BF3 (P63/m) / CCSD(T) on pairs of molecules (with Hartree-Fock, MP2 and D4 for the rest) / lattice energy from coupled cluster with singles, doubles and perturbative triples: 22.7 kJ mol⁻¹